According to ωB97X-D3(BJ), the reactant complex of the gas-phase ligand exchange Mo(CH2CHCH2)Cp(CO)2 + Al(CH3)2Cl → MoCpCl(CO)2 + Al(CH2CHCH2)(CH3)2 (multiplicity = 1) has an entropy relative to the separated reactants at 298 K and 1 bar of -181.5 J/(mol K), a bond length d_O–Al of the additional bond between the two reacting species of 2.00 Å, an order of the additional oxygen-aluminum bond between the two reacting species from Mayer analysis of 0.42 and a Hirshfeld partial charge summed over the first reactant's atoms of 0.26 e.

At the ωB97X-D3(BJ) level, an intermediate of the gas-phase reaction Ru(C2H5)Cp(CO)2 + Si(NH2)(OSiH3)3 → Ru(NHSi(OSiH3)3)Cp(CO)2 + C2H6 (singlet, in which the incoming O or N is bound to a CO's carbon; second reactant: a molecular model of an amino group on oxide; surface modeled: silicon oxynitride) shows an entropy relative to the separated reactants at 298 K and 1 bar of -196.8 J/(mol K), a bond length d_C–N of the additional bond between the two reacting species of 1.57 Å, an order of the additional carbon-nitrogen bond between the two reacting species from Mayer analysis of 0.47 and a Hirshfeld partial charge summed over the first reactant's atoms of 0.01 e.